At the r2SCAN+rVV10 level, the band of the scissor of NH2 bonded to Si (one mode per cell) at the reacting site after the step N-H* + Hf(NEtMe)4 → N-Hf(NEtMe)3* + HNEtMe on α-cristobalite SiO2(101) with 4.9 NH2 per nm² (1.6 nm² cell) (remark: not checked against measurements; one of several forms of this termination; the product may have lower forms) shows an infrared intensity I⊥ (per cell, field perpendicular to the surface plane) of 11 km/mol.
According to r2SCAN+rVV10, the band of the Ge-H stretch of GeH bonded to Ge and two Si (one mode per cell) at the reacting site after the step NH3(g) → NH2* + H* (at the two atoms of one dimer (bare Ge and bare Ge)) on Si (001) (2×1 phase, H-capped elsewhere) (A_cell = 2.4 nm²) (remark: not checked against measurements; this method's intensities are noisy on Si and Ge, and weak ones by twofold or more; the product may have lower forms) has an infrared intensity I⊥ (per cell, field perpendicular to the surface plane) of 20 km/mol.